Calculated properties

crystal	space group	case	functional	average carrier speed at the Fermi level [×10⁵ m/s]
hexagonal Cu1 Lu1 Sn1	P63/mmc	r2SCAN structure	LAK	6.49